{"compound": "antiparallel-stacked SnS2 bilayer in the AbC AcB configuration", "system": "sites lettered from the bottom, anions in capitals, in an applied vertical field D/ε0, positive upward, atoms held fixed", "method": "HSE06 on r2SCAN+rVV10 geometries", "remark": "not checked against measurements", "calculated band gap at -2 V/nm [eV]": 2.163, "calculated band gap at 0 V/nm [eV]": 2.334, "calculated band gap at 2 V/nm [eV]": 2.197}